{"formula": "C6ON4", "sg": "P21/c", "xc": "r2SCAN+rVV10", "distance to the next valence band [eV]": 0.00}
{"formula": "Ag₆Mo₂O₇ClF₃", "sg": "P3m1, #156", "xc": "r2SCAN meta-GGA", "distance to the next valence band [eV]": 0.18}